| Formula | Symmetry | System | Method | Remark | Result |
|---|---|---|---|---|---|
| CaIn2Te4 | I-4 | - | WC | - | formation energy -0.6 eV per atom |
| InBiPI | - | nanosheet | HSE06 | doubtful: the gap is so narrow that the bands may be crossed or inverted | calculated smallest direct gap 0.056 eV |
| ordered TiTa0.5Nb0.5Si4 | Cm | +1% uniaxial strain along [001] | PBEsol | - | lattice constant a 7.038 Å; lattice constant b 7.146 Å; lattice constant c 7.071 Å; density 5.737 g/cm³; mean distance to the nearest neighbour 2.501 Å; shortest distance from Si to its first shell of neighbours 2.411 Å |
| ZrSiO | P4/nmm | - | PBEsol | - | elastic constant C33 430.9 GPa; elastic constant C44 102.8 GPa; Poisson's ratio (Hill average) 0.232; longitudinal speed of sound in a polycrystal 7.778 km/s; transverse speed of sound in a polycrystal 4.594 km/s; elastic Debye temperature 644.1 K |
| Ag2Au2TeSe | Amm2 | - | PBE | - | lattice constant a 8.077 Å; lattice constant b 4.617 Å; lattice constant c 8.449 Å; density 8.604 g/cm³; mean distance to the nearest neighbour 2.600 Å |
| TaPt2Si3 | Pmc21 | - | PET-OMat-S (machine-learned potential) | - | volume 16 Å³ per atom |
| ordered Li3OCl0.5Br0.5 | P4/mmm | +3.6% uniaxial strain along [001] | MACE-MPA-0 (machine-learned potential) | - | lowest optical phonon at the zone centre (negative if imaginary) 99.72 cm⁻¹ |
| Ge4SSe3 | P4/mmm | - | PBE | - | elastic constant C44 29.72 GPa; Poisson's ratio (Hill average) 0.199; longitudinal speed of sound in a polycrystal 4.772 km/s; transverse speed of sound in a polycrystal 2.926 km/s; elastic Debye temperature 341.9 K |
| Hf2VNbO8 | Pmm2 | - | PBE | doubtful: it includes the strain energy of another functional's geometry | formation energy -2.9 eV per atom |
| Fe3Co | Imm2 | - | PBEsol | doubtful | density of states within about 0.2 eV of the Fermi level 1.417 states/eV per atom; mean Fermi velocity 2.709 10⁵ m/s |
| ordered Hf0.5Ti0.5S2 | P3m1 | - | LDA+SOC | doubtful: the gap is so narrow that the bands may be inverted | electron effective mass 0.99 electron masses |
| Ge11Sn3 | Cm | - | r²SCAN+D3(BJ) | doubtful: it includes the strain energy of another functional's geometry | formation energy 0.0 eV per atom |